According to ωB97M-V//PBE0-D3(BJ), the gas-phase reaction Sc(SMe)3 → Sc(SMe)2 + SMe (remark: not checked against measurements) has a bond strength as the dissociation enthalpy at T = 298 K of 360.6 kJ mol⁻¹, a reaction Gibbs free energy at 298 K and 1 bar of 313 kJ mol⁻¹, a reaction Gibbs free energy at 500 K and 1 bar of 278 kJ mol⁻¹ and a reaction Gibbs free energy at 700 K and 1 bar of 243 kJ mol⁻¹.

According to r2SCAN-D4//PBE0-D3(BJ), the gas-phase reaction WFCl5 → WCl5 + F (remark: spin-orbit coupling is treated only roughly) has a bond strength as the dissociation enthalpy at T = 298 K of 400.9 kJ mol⁻¹.